Simulation summary

At the r2SCAN+U level, Mn3BaO6 (space group C2/m, #12) shows a calculated insulating-spin bandgap of 2.40 eV.